{"formula": "orthorhombic AlSiCN", "sg": "#31", "case": "temperature: 600, bands: hse06, carriers: holes, doping: 19", "xc": "perturbation theory (r2SCAN)", "ion-clamped dielectric constant passed to AMSET": 5.4}
{"formula": "La4N3F", "sg": "Cmmm", "xc": "r2SCAN meta-GGA", "cell volume per atom [Å^3/atom]": 18.3}
{"formula": "cubic manganese tin carbide Mn3SnC", "sg": "#221", "xc": "r2SCAN meta-GGA", "ΔEf [eV per atom]": -0.09}
{"formula": "B1 lead monosulfide", "case": "gap: HSE06, wavelength: 248, thickness: 500", "xc": "r2SCAN with independent particles and HSE06's gap, at long wavelengths", "index of refraction n(λ → ∞) at the independent-particle level": 3.64, "independent-particle birefringence Δn in the long-wavelength limit": 0.000, "measured": "refractive index 4.19 (at 6000 nm)"}
{"formula": "tetragonal copper zinc aluminum telluride CuZn2AlTe4", "sg": "#121", "case": "temperature: 300", "xc": "Boltzmann equation in PBEsol", "directionally averaged lattice thermal conductivity κl at room temperature from the phonon BTE with PBEsol force constants [W/(m K)]": 12.25, "lattice thermal conductivity along the least conductive direction at room temperature (BTE, PBEsol) [W/(m K)]": 12.04, "ratio of highest to lowest directional lattice thermal conductivity at room temperature from the Boltzmann transport equation with PBEsol": 1.03, "mean frequency-normalised phonon broadening at room temperature from Boltzmann transport with the PBEsol functional [%]": 1.10, "relative contribution of phonon coherences to the lattice thermal conductivity at room temperature (BTE, PBEsol) [%]": 1.00}
{"formula": "tetragonal zirconium monosulfide (ZrS)", "sg": "#129", "xc": "r2SCAN, for the best-conducting or the mean polarisation", "energy of the first plasmon for the polarisation of highest conductivity or averaged over polarisations [eV]": 3.57}
{"formula": "tetragonal intermetallic Ir5Sn7", "sg": "#107", "xc": "r2SCAN meta-GGA", "net magnetization [μB per atom]": 0.00}
{"formula": "rhombohedral lead tin selenide PbSnSe2", "sg": "#166", "xc": "G₀W₀@r2SCAN", "G0W0 electron lifetime at 2 eV [fs]": 27.8, "hot-electron inelastic mean free path at 2 eV calculated with G0W0 [nm]": 30.2, "hot-electron inelastic mean free path at 5 eV calculated with G0W0 [nm]": 2.7, "G0W0 hole lifetime at 2 eV [fs]": 29.3, "hole IMFP at 2 eV (G0W0) [nm]": 20.0}
{"formula": "rhombohedral CdAlSbS", "sg": "#160", "xc": "perturbation theory (r2SCAN)", "ion-clamped dielectric constant passed to AMSET": 7.6}
{"formula": "tetragonal intermetallic LiMg6Rh", "sg": "#139", "xc": "Meep, on r2SCAN", "polarization extinction ratio (PER) of the wire grid at 193 nm [dB]": -0.3, "transmittance of the wire-grid polariser at a wavelength of 193 nm [%]": 17}
{"formula": "Lu2PdSi3", "sg": "Pmm2", "xc": "r2SCAN meta-GGA", "cell volume per atom [Å^3/atom]": 18.4}
{"formula": "trigonal BaMnTeO6", "sg": "#149", "xc": "HSE06 hybrid DFT", "calculated Eg^dir [eV]": 4.27}
{"formula": "rhombohedral trimanganese tellurate (Mn3TeO6)", "sg": "#148", "xc": "r2SCAN+U", "crystallographic density Dx [g/cm3]": 5.28, "formation energy with respect to competing phases [meV atom⁻¹]": 9, "measured": "density 5.19 g/cm³ (Mg3TeO6 type, pycnometry)"}
{"formula": "rhombohedral CaSb2Te4", "sg": "#166", "xc": "vdW-DF3-opt2", "net magnetization [μB per atom]": 0.00}
{"formula": "trigonal Lu3P2Se", "sg": "#164", "xc": "r2SCAN meta-GGA", "crystallographic density Dx [g/cm3]": 8.60, "formation energy with respect to competing phases [meV atom⁻¹]": -8, "E_coh [eV per atom]": 5.61, "N(EF) [per eV per atom]": 0.19}
{"formula": "hexagonal vanadium rhenium germanide V3Re2Ge", "sg": "#194", "xc": "G₀W₀@r2SCAN", "G0W0 electron lifetime at 2 eV [fs]": 7.5, "hot-electron inelastic mean free path at 2 eV calculated with G0W0 [nm]": 1.6, "hot-electron inelastic mean free path at 5 eV calculated with G0W0 [nm]": 0.5, "G0W0 hole lifetime at 2 eV [fs]": 6.2, "hole IMFP at 2 eV (G0W0) [nm]": 1.4}